DFT results

A sheet of ZrS2 (on the lattice of TiS2) was studied in DFT-LDA, where its workfunction equals 6.0 eV. Within DFT (PBEsol), a 2D slab of ordered VS1.5Se0.5 (remark: doubtful) is found to have a workfunction of 5.7 eV. A 2D slab of TaSSe (biaxial in-plane strain ε = +1%) was studied in DFT (PBEsol) (remark: doubtful), where its workfunction equals 5.8 eV. Within DFT (PBEsol), a sheet of TiBr3 is found to have a workfunction of 4.9 eV. A 2D slab of GaSbTe3 was studied in DFT (PBEsol), where its workfunction equals 5.1 eV. Within DFT (r2SCAN), a sheet of ZrSSe (on the lattice of TiSSe) is found to have a workfunction of 5.5 eV. Within DFT-LDA, a 2D slab of Ge2S2TeSe (biaxial in-plane strain ε = +0.8%) (remark: doubtful) is found to have a workfunction of 5.1 eV. Within DFT (r2SCAN), a 2D slab of iron selenide (FeSe) (uniaxially strained by +2% along a shortest lattice vector) (remark: doubtful) is found to have a workfunction of 4.5 eV. A 2D slab of tungsten rhenium sulfide (WReS4) was studied in MS2, where its workfunction equals 4.4 eV. A sheet of ZrSnSe4 (+6% biaxial strain in its plane) was studied in DFT (PBE), where its workfunction equals 6.1 eV. A 2D slab of TaVAs2Br2 (biaxial in-plane strain ε = +1%) was studied in DFT (PBE) (remark: doubtful), where its workfunction equals 3.9 eV. A 2D slab of ordered TiTe1.5S0.5 was studied in DFT (PBEsol) (remark: doubtful), where its workfunction equals 5.0 eV.